{"formula": "Ag2ZnGa3", "sg": "C2/m", "xc": "r2SCAN meta-GGA", "orbital-resolved DOS at E_F for Ag 4d (eV⁻¹ per Ag atom)": 0.057, "orbital-resolved DOS at E_F for Zn 3d (eV⁻¹ per Zn atom)": 0.010, "orbital-resolved DOS at E_F for Ga 4s (eV⁻¹ per Ga atom)": 0.098, "orbital-resolved DOS at E_F for Ga 4p (eV⁻¹ per Ga atom)": 0.34}
{"formula": "hexagonal CuEuSb", "sg": "P63/mmc", "xc": "r2SCAN meta-GGA", "orbital-resolved DOS at E_F for Eu 5d (eV⁻¹ per Eu atom)": 0.33, "orbital-resolved DOS at E_F for Eu 4f (eV⁻¹ per Eu atom)": 0.28, "orbital-resolved DOS at E_F for Cu 3d (eV⁻¹ per Cu atom)": 0.027, "orbital-resolved DOS at E_F for Sb 5s (eV⁻¹ per Sb atom)": 0.003, "orbital-resolved DOS at E_F for Sb 5p (eV⁻¹ per Sb atom)": 0.080}
{"formula": "Sr2Ir2GaSn3", "sg": "Cm", "xc": "r2SCAN meta-GGA", "orbital-resolved DOS at E_F for Sr 4d (eV⁻¹ per Sr atom)": 0.39, "orbital-resolved DOS at E_F for Ir 5d (eV⁻¹ per Ir atom)": 0.51, "orbital-resolved DOS at E_F for Ga 4s (eV⁻¹ per Ga atom)": 0.048, "orbital-resolved DOS at E_F for Ga 4p (eV⁻¹ per Ga atom)": 0.34, "orbital-resolved DOS at E_F for Sn 5s (eV⁻¹ per Sn atom)": 0.043, "orbital-resolved DOS at E_F for Sn 5p (eV⁻¹ per Sn atom)": 0.39}
{"formula": "tetragonal Ag3Ti4", "sg": "I4/mmm", "xc": "r2SCAN meta-GGA", "orbital-resolved DOS at E_F for Ti 3d (eV⁻¹ per Ti atom)": 0.62, "orbital-resolved DOS at E_F for Ag 4d (eV⁻¹ per Ag atom)": 0.034}
{"formula": "orthorhombic RhRuP", "sg": "Pnma", "xc": "r2SCAN meta-GGA", "orbital-resolved DOS at E_F for Ru 4d (eV⁻¹ per Ru atom)": 0.58, "orbital-resolved DOS at E_F for Rh 4d (eV⁻¹ per Rh atom)": 0.72, "orbital-resolved DOS at E_F for P 3p (eV⁻¹ per P atom)": 0.074}
{"formula": "rhombohedral InAu5", "sg": "R32", "xc": "r2SCAN meta-GGA", "orbital-resolved DOS at E_F for Au 5d (eV⁻¹ per Au atom)": 0.082, "orbital-resolved DOS at E_F for In 5s (eV⁻¹ per In atom)": 0.15, "orbital-resolved DOS at E_F for In 5p (eV⁻¹ per In atom)": 0.36}
{"formula": "monoclinic GaCaTeO5", "sg": "C2/c", "xc": "r2SCAN meta-GGA", "orbital-resolved DOS at E_F for Ca 3d (eV⁻¹ per Ca atom)": 0.013, "orbital-resolved DOS at E_F for Ga 4s (eV⁻¹ per Ga atom)": 0.006, "orbital-resolved DOS at E_F for Ga 4p (eV⁻¹ per Ga atom)": 0.026, "orbital-resolved DOS at E_F for Te 5s (eV⁻¹ per Te atom)": 0.25, "orbital-resolved DOS at E_F for Te 5p (eV⁻¹ per Te atom)": 0.031, "orbital-resolved DOS at E_F for O 2p (eV⁻¹ per O atom)": 0.094}
{"formula": "monoclinic Zn2Au6Ni", "sg": "C2/m", "xc": "r2SCAN meta-GGA", "orbital-resolved DOS at E_F for Ni 3d (eV⁻¹ per Ni atom)": 0.81, "orbital-resolved DOS at E_F for Au 5d (eV⁻¹ per Au atom)": 0.068, "orbital-resolved DOS at E_F for Zn 3d (eV⁻¹ per Zn atom)": 0.005}
{"formula": "orthorhombic AgCu3La4", "sg": "Pmm2", "xc": "r2SCAN meta-GGA", "orbital-resolved DOS at E_F for La 5d (eV⁻¹ per La atom)": 1.07, "orbital-resolved DOS at E_F for La 4f (eV⁻¹ per La atom)": 0.11, "orbital-resolved DOS at E_F for Cu 3d (eV⁻¹ per Cu atom)": 0.066, "orbital-resolved DOS at E_F for Ag 4d (eV⁻¹ per Ag atom)": 0.041}
{"formula": "orthorhombic GaPtScSi", "sg": "Amm2", "xc": "r2SCAN meta-GGA", "orbital-resolved DOS at E_F for Sc 3d (eV⁻¹ per Sc atom)": 0.52, "orbital-resolved DOS at E_F for Pt 5d (eV⁻¹ per Pt atom)": 0.14, "orbital-resolved DOS at E_F for Ga 4s (eV⁻¹ per Ga atom)": 0.023, "orbital-resolved DOS at E_F for Ga 4p (eV⁻¹ per Ga atom)": 0.16, "orbital-resolved DOS at E_F for Si 3p (eV⁻¹ per Si atom)": 0.12}
{"formula": "Y3RhGe3", "sg": "C2/m", "xc": "r2SCAN meta-GGA", "orbital-resolved DOS at E_F for Y 4d (eV⁻¹ per Y atom)": 0.54, "orbital-resolved DOS at E_F for Rh 4d (eV⁻¹ per Rh atom)": 0.61, "orbital-resolved DOS at E_F for Ge 4s (eV⁻¹ per Ge atom)": 0.012, "orbital-resolved DOS at E_F for Ge 4p (eV⁻¹ per Ge atom)": 0.25}
{"formula": "rhombohedral SnAg3Mg4", "sg": "R-3m", "xc": "r2SCAN meta-GGA", "orbital-resolved DOS at E_F for Ag 4d (eV⁻¹ per Ag atom)": 0.027, "orbital-resolved DOS at E_F for Sn 5s (eV⁻¹ per Sn atom)": 0.064, "orbital-resolved DOS at E_F for Sn 5p (eV⁻¹ per Sn atom)": 0.34}